{"compound": "GaSi2HS", "space_group": "P3m1", "method": "rev-vdW-DF2", "V/N [A^3/atom]": 19.4}
{"compound": "InPdAu2Sb", "space_group": "P3m1", "method": "r²SCAN+SOC", "formation energy from the elements [eV per atom]": -0.15}
{"compound": "ordered Ba0.5Sr0.5LaAu4", "space_group": "Immm", "method": "DFT-r2SCAN", "V/N [A^3/atom]": 25.8}
{"compound": "ordered Cs0.5K0.5NaTe", "space_group": "P4mm", "system": "-1.2% biaxial strain parallel to (110)", "method": "DFT-HSE06", "V/N [A^3/atom]": 37.7}
{"compound": "Sn2Cu2Ca", "space_group": "C2/m", "method": "DFT-r2SCAN", "mean distance d_avg of the 16 nearest atoms from the Ca site [angstrom]": 3.448}
{"compound": "Ba2AlTaO6", "space_group": "P4/mmm", "method": "DFT-PBEsol", "θ_D from the mean sound velocity [K]": 550.5}
{"compound": "Ca2GeSe3", "space_group": "P-3m1", "method": "DFT-PBEsol", "calculated minimum vertical band gap [eV]": 1.457}
{"compound": "AgBrCl", "space_group": "P2_1/m", "system": "under uniaxial strain of -1% in the [010] direction", "method": "rVV10", "V/N [A^3/atom]": 26.2}
{"compound": "hcp Rh", "space_group": "P63/mmc", "system": "at 8 GPa", "method": "MN15-L", "remark": "doubtful", "mean magnitude of the group velocity on the Fermi surface [10⁵ m/s]": 4.054}
{"compound": "Mg2SiO4 (dimagnesium silicate)", "space_group": "Fd-3m", "system": "-3.6% biaxial strain in (001), no Poisson relaxation", "method": "DFT-PBEsol", "E(ε) − E(0) [meV/atom]": 36.77, "mean biaxial stress (tension positive) [GPa]": -18.96}
{"compound": "ordered Cd0.75Hg0.25Te", "space_group": "P3m1", "method": "DFT-r2SCAN", "remark": "without LO-TO splitting", "top zone-centre optical mode [cm⁻¹]": 154}
{"compound": "CuHfSi2", "space_group": "P4/nmm", "system": "+2.4% biaxial strain in (001), no Poisson relaxation", "method": "r²SCAN+SOC", "electronic DOS in a window of about ±0.2 eV centered on the Fermi energy [states/eV per atom]": 0.394, "E(ε) − E(0) [meV/atom]": 17.76, "mean biaxial stress (tension positive) [GPa]": 7.375}
{"compound": "NiIrScMg", "space_group": "F-43m", "system": "cell parameters taken from MgScIrRh", "method": "DFT (LDA)", "total magnetic moment per atom [Bohr magnetons per atom]": 0.00}
{"compound": "TiBa3S4O", "space_group": "R3m", "method": "DFT-PBEsol", "compression modulus [GPa]": 40}
{"compound": "Cd2PbS3", "space_group": "Imm2", "system": "under uniaxial strain of +3% in the [001] direction", "method": "HISS", "calculated E_gap [eV]": 2.64}
{"compound": "BaSrZr2O6", "space_group": "Imm2", "system": "on the lattice of BaSrPb2O6", "method": "MACE-MPA-0 (machine-learned potential)", "wavenumber of the lowest-lying optical phonon at the Brillouin zone centre (negative if imaginary) [cm⁻¹]": -49.38}
{"compound": "AgHfPO5", "space_group": "C2/c", "method": "HISS", "remark": "doubtful", "harmonic mean of the directional hole effective masses [m_0]": 6.913}
{"compound": "ordered Mg0.25Hg0.25Zn0.5S", "space_group": "I-42m", "method": "DFT-PBEsol", "θ_D from the mean sound velocity [K]": 271.6}
{"compound": "BiSb3S4TeSe", "space_group": "Cm", "method": "DD-RSH-CAM", "calculated E_gap [eV]": 0.88}
{"compound": "Ti3TaC2", "space_group": "Pm", "method": "PET-OMat-S (machine-learned potential)", "wavenumber of the lowest-lying optical phonon at the Brillouin zone centre (negative if imaginary) [cm⁻¹]": 155.2}
{"compound": "ordered PbS0.75Te0.25", "space_group": "Cmmm", "method": "DFT-PBEsol", "V/N [A^3/atom]": 27.6}
{"compound": "L12 Ni3Cr", "space_group": "Pm-3m", "method": "DFT-PBEsol", "electronic DOS in a window of about ±0.4 eV centered on the Fermi energy [states/eV per atom]": 1.216, "spin polarization P close to the Fermi level [%]": 64.74, "Γ-point frequency of the computational cell's topmost phonon branch [cm⁻¹]": 311.6, "max. atomic spin moment m_s [Bohr magnetons]": 2.016}
{"compound": "AuPdRhLa", "space_group": "Pmmm", "method": "DFT-PBEsol", "isotropic Poisson ratio (VRH)": 0.332, "longitudinal acoustic velocity (polycrystalline average) [km/s]": 4.075, "transverse sound velocity v_t of the polycrystalline aggregate [km/s]": 2.043, "θ_D from the mean sound velocity [K]": 259.5}
{"compound": "CuBSSe", "space_group": "Cc", "method": "SevenNet-l3i5 (machine-learned potential)", "V/N [A^3/atom]": 15.7}